Calculated properties

compound  space group  system  method  remark  γ_surf [J/m^2]
(110) Mg2Sc2Cu surface  I4/mmm, no. 139  6.9 Å film  HSE06 hybrid DFT  doubtful: it includes the strain energy of another functional's geometry  1.15
SrHN  Pnma  (010) surface, 5.8 Å film  vdW-DF-cx  doubtful: it includes the strain energy of another functional's geometry  0.99
(100) ScAgTe2O8 surface  Cmmm, no. 65  10.1 Å film  DFT (PBEsol)  -  1.40
(001) SnF3 surface  Fm-3m, no. 225  4.3 Å film  DFT-LDA  doubtful: it includes the strain energy of another functional's geometry  0.32
(010) GaTaO4 surface  Pbcn, no. 60  17.4 Å film  r2SCAN meta-GGA  -  1.31
(110) NbFeIrAl surface  F-43m, no. 216  8.6 Å film  HISS  doubtful: it includes the strain energy of another functional's geometry  1.53
(010) ZrMnGe surface  Pnma, no. 62  3.7 Å film  PBEsol+SOC  -  2.18
(111) Ba2IrO6 surface  Fm-3m, no. 225  14.0 Å film  mBEEF  doubtful: it includes the strain energy of another functional's geometry  0.30